At the r2SCAN+rVV10 level, a gain peak (mostly the antisymmetric deformation of CH3 bonded to N; the higher in wavenumber of 2 such) in the infrared difference spectrum (after less before, reacting groups only, field normal to the surface, 20 cm-1 line width) of the step Ti(NMe2)4 → Ti(NMe2)3* + NMe2* on Ru(0001) with a (2×2) O adlayer at quarter-monolayer coverage in hcp hollows (1.0 nm² cell) (remark: not checked against measurements; the product may have lower forms) shows an infrared intensity per cell of a single line as high as the gain peak of 2.9 km/mol.

According to RPBE ΔSCF on r2SCAN+rVV10 geometries, an N atom (bonded to 2 H and C, and to Cu of the surface) of intact adsorbed (3-aminopropyl)triethoxysilane on clean Cu(111) (coverage 0.67 per nm²) (remark: not checked against measurements) has a core-level N 1s binding-energy shift (relative to N bonded to 2 H and C in gaseous APTES, after adding the adsorbate-free surface's work function) of -0.17 eV.

At the RPBE//r2SCAN+rVV10 level, the ligand transfer F* + Hhfac → hfac* + HF, which hands hfac to a top Li atom (originally bonded to 5 F) on LiF (100) (1.18 nm² cell) (remark: r2SCAN+rVV10 missed its lab check on barriers; a higher saddle may lie on the way; a lower path may exist; no saddle was found; the barrier may be largely the molecule's release from another site; the product has a lower form) shows an overall energy barrier, desorption included (largest energy rise from any state to any later state) of 1.64 eV.

At the r2SCAN+rVV10 on rev-vdW-DF2 geometries level, an ordered monolayer of the phosphonic acid C8H19O3P (R-PO(OH)2 → RPO3H* + ½ H2, R = octyl) on clean Pt(111) (5 molecules per nm², 1 per cell) (remark: this kind of calculation missed its lab check; such changes were mostly too negative; includes a rearrangement of the surface) shows an overlayer-induced change in work function ΔW of -2.26 eV.